Computed values

Calculations on the band of the symmetric N-H stretch of weakly hydrogen-bonded NH2 bonded to Al (4 modes per cell) at the reacting site before the step N-H* + Hf(NMe2)4 → N-Hf(NMe2)3* + HNMe2 on AlN(10-10) fully covered with Al–NH<sub>2</sub> and N–H groups (one adsorbate per top-layer Al or N) (0.9 nm² cell) with rev-vdW-DF2 (remark: not checked against measurements) yield an absolute IR intensity A per cell (E-field perpendicular to the surface) of 0.8 km/mol.
Calculations on the band of the C-O stretch of CO bonded to Ru (the higher in wavenumber of 2 such; one mode per cell) at the reacting site after the step Ru(dmbd)(CO)3 → Ru(dmbd)(CO)2* + CO (dmbd = 2,3-dimethylbutadiene) on hydroxylated (0001) surface of α-Al<sub>2</sub>O<sub>3</sub> at a bridging OH coverage of 15.3 nm⁻² (1.4 nm² cell) with PBEsol (remark: not checked against measurements; the product may have lower forms) yield an absolute IR intensity A per cell (E-field perpendicular to the surface) of 5.6 km/mol.
With rev-vdW-DF2, we obtain for the band of the symmetric N-H stretch of NH2 bonded to N and Ru (one mode per cell) at the reacting site after the step O-Ru(EtCp)* + N2H4 → O-Ru(NHNH2)* + EtCpH (earlier: Ru(EtCp)(dmpd) binds at O-H and loses dmpd as Hdmpd; dmpd = 2,4-dimethylpentadienyl) on SiO<sub>2</sub>(101) (α-cristobalite, 4.9 single silanols/nm²) (1.6 nm² cell) (remark: not checked against measurements; the product may have lower forms) an absolute IR intensity A per cell (E-field perpendicular to the surface) of 1.7 km/mol.
Calculations on the band of the O-H stretch of weakly hydrogen-bonded OH bonded to Ga and In (one mode per cell) at the reacting site before the step O-Si(SiCl3)Cl2* + H2O → O-Si(SiCl3)Cl(OH)* + HCl (earlier: Si2Cl6 binds at O-H and loses Cl as HCl; SiCl3 = trichlorosilyl) on amorphous InGaZnO<sub>4</sub> surface model (OH coverage = 6.9 nm⁻²) (1.2 nm² cell) with r2SCAN+rVV10 (remark: not checked against measurements; one small patch, and a learned potential made the glass) yield an absolute IR intensity A per cell (E-field perpendicular to the surface) of 53 km/mol.
With r2SCAN+rVV10, we obtain for the band of the C-H stretch of CH3 bonded to N (the 3rd highest in wavenumber of 4 such; one mode per cell) at the reacting site after the step Hf(NMe2)4 → Hf(NMe2)3* + NMe2* on Ru(0001) + 1/4 ML O (hcp hollows, 2×2) (1.0 nm² cell) (remark: not checked against measurements; the product may have lower forms) an absolute IR intensity A per cell (E-field perpendicular to the surface) of 5.4 km/mol.
Calculations on the band of the umbrella of CH3 bonded to three Mo (mixed with the antisymmetric deformation of CH3 bonded to three Mo; one mode per cell) at the reacting site before the step Me* + H* → CH4 (earlier: CH4 dissociates at a bond to H) on pristine Mo(110) slab (1.1 nm² cell) with PBEsol (remark: not checked against measurements) yield an absolute IR intensity A per cell (E-field perpendicular to the surface) of 10 km/mol.
Calculations on the band of the rock of CH2 bonded to two C (mixed with the rock of CH3 bonded to C; the lower in wavenumber of 2 such; one mode per cell) at the reacting site after the step Ru(EtCp)2 → C14H17Ru* + H* (Ru(EtCp)2 dissociates at a C-H bond of an ethyl's CH3) on Ir(111), with a quarter layer of O in fcc hollows (2×2) (1.0 nm² cell) with r2SCAN+rVV10 (remark: not checked against measurements; the product may have lower forms) yield an absolute IR intensity A per cell (E-field perpendicular to the surface) of 0.4 km/mol.
Calculations on the band of the bend of CH bonded to Al and two C (mixed with the bend of CH bonded to two C; one mode per cell) at the reacting site after the step RuCp2 → Ru(C5H5)* + C5H5* on bare Al(111) (1.1 nm² cell) with PBEsol (remark: not checked against measurements; the product may have lower forms) yield an absolute IR intensity A per cell (E-field perpendicular to the surface) of 0.0 km/mol.